Q: What does MACE-MPA-0 (machine-learned potential) give for CaLa2HfZn4 intermetallic (R-3m, #166)?
A: The elastic constant C44 is 15.05 GPa.

Q: What does DFT (PBE) give for Sb2MnFeO6 (R3, #146)?
A: The density of states within about 0.2 eV of the Fermi level is 0.317 states/eV per atom, the spin polarisation near the Fermi level is -100 % and the largest spin moment on one atom is 3.855 μB.

Q: What does DFT (PBE) give for CdHgBe3Se5 (Imm2)?
A: The volume is 21.8 Å³ per atom.

Task: estimate the PBE+D3 result for Ag3AsS3 (C2/c, #15) (-3% [001] uniaxial strain).
Answer: electron effective mass 1.06 electron masses

Task: estimate the LAK result for AlB2-type ScB2.
Answer: formation energy -0.85 eV per atom
Experimentally, it has a formation enthalpy of -307 kJ/mol (AlB2 type, solution calorimetry).

Task: estimate the DFT (PBEsol) result for Ru3Co3Ni (R3m) (+3% uniaxial strain along [0001]).
Answer: density of states within about 0.2 eV of the Fermi level 1.438 states/eV per atom, spin polarisation near the Fermi level -23.46 %, largest spin moment on one atom 1.512 μB and uniaxial stress, positive in tension 11.82 GPa

Q: What does DFT (PBEsol) give for MgTa2O6 (P42/mnm) (remark: doubtful: the k-points may have missed a band edge, or a crossing of bands)?
A: The electron effective mass is 1.66 electron masses.

Task: estimate the CHGNet 0.3.0 (machine-learned potential) result for Co3PtPd8Ni4 intermetallic (R3m, #160) (at 16 GPa).
Answer: volume 12.7 Å³ per atom

Q: What does GFN1-xTB (tight binding) give for AlGa3SbAs3 (Pm, #6) (remark: without LO-TO splitting)?
A: The highest zone-center phonon is 335 cm⁻¹.

Task: estimate the DFT (PBE) result for strontium calcium iron oxide (SrCaFe2O6) (P4/mmm, #123).
Answer: lattice constant a 3.820 Å, lattice constant c 7.626 Å, density 5.005 g/cm³ and mean distance to the nearest neighbour 2.058 Å

Task: estimate the BLYP result for WMoCdBaO8 (I-4, #82).
Answer: theoretical band gap 2.34 eV

Q: What does DFT (PBE) give for Sr2SnTiO6 (Amm2)?
A: The volume is 13.2 Å³ per atom.

Q: What does PET-OMat-S (machine-learned potential) give for cadmium zinc nitride (Cd3ZnN) (Pm-3m, #221)?
A: The lowest optical phonon at the zone centre (negative if imaginary) is -43.72 cm⁻¹.

Q: What does DFT (r2SCAN) give for ellisite (Tl3AsS3) (at 4 GPa)?
A: The lattice constant a is 9.303 Å, the lattice constant c is 6.812 Å, the density is 7.651 g/cm³, the mean distance to the nearest neighbour is 2.567 Å, the shortest distance from S to its first shell of neighbours is 2.242 Å and the longest distance from S to its first shell of neighbours is 2.242 Å.
As measured, Tl3AsS3 (ellisite, R3m) at ambient pressure has a = 9.571, c = 6.989 Å (hexagonal axes, X-ray diffraction) and a density of 7.1 g/cm³ (synthetic).

Q: What does DFT (PBE) give for strontium iron arsenide (Sr14Fe3As12) (R3, #146)?
A: The formation energy is -0.91 eV per atom.

Task: estimate the DFT (PBE) result for titanium vanadium niobium oxide (TiV2NbO8) (C2/m, #12).
Answer: volume 10.8 Å³ per atom